Simulation summary

Compound; Symmetry; Theory; Formation energy [eV/atom]
BaIr2GaGe; #107; r²SCAN; -0.6
La2Y2Pb2C; #139; r²SCAN; -0.8
Zr2RhAu6; #12; r²SCAN; -0.5
BiFe2ScO6; #146; r2SCAN+U; -2.1
Y6Ag2S; #14; r²SCAN; -0.6
C20H18Br4Cl2I2N2O2; #2; r2SCAN+rVV10; -0.1
Y2PtAgAl4; #38; r²SCAN; -0.8
Sr2TiPd3As4; #115; r²SCAN; -0.9
VCrB2; #38; r²SCAN; -0.7
Ca3Au2Bi; #164; r²SCAN; -0.9
Ti4Mo3Ir; #47; r²SCAN; -0.3
Ca4AlSn8; Pmm2; r²SCAN; -0.4
ScCo6Si4; #187; r²SCAN; -0.5
NbNiSi2; P4/nmm; r²SCAN; -0.6
TaMoS4; #6; r2SCAN+rVV10; -1.1
Rb3SrNp2O9; #164; r²SCAN; -2.7
CaScPt2Zn; I-4m2; r²SCAN; -1.0
LiTlMnCl4; #11; r2SCAN+U+rVV10; -1.6
RbYNiS3; P21/m; r2SCAN+rVV10; -1.5
Ti2NbS6; #12; r2SCAN+rVV10; -1.4
Ag3ZrCl2F6; #12; r²SCAN; -2.2
Fe5Ni5Cu2; #12; r²SCAN; 0.0
C12H10Cl2N2S2; #14; r2SCAN+rVV10; 0.0
Ba6Zn5In; #65; r²SCAN; -0.2
V9O22; P21/m; r2SCAN+U; -2.3
Sc4CuC2Sb; #187; r²SCAN; -0.6
Rb2NaIrBr6; #164; r2SCAN+rVV10; -1.3
ordered Sr0.5Ca0.5CdO2; #65; r²SCAN; -2.2
NbAl; #65; r²SCAN; -0.4
SrRhSn; #12; r²SCAN; -0.7
CaMgSn; #189; r²SCAN; -0.6
Sc2Au6In; #12; r²SCAN; -0.6